Calculated properties

Experiment gives Ba3UO6 (phase not stated) a formation enthalpy of -3210.4 kJ/mol (298.15 K, solution calorimetry). Calculations on Ba3UO6 in R-3 with r2SCAN meta-GGA yield a formation energy of -3.28 eV/atom.
With DFT (PBEsol), we obtain for WSi in P2_13 a resistivity at 300 K of 65.3 μΩ cm.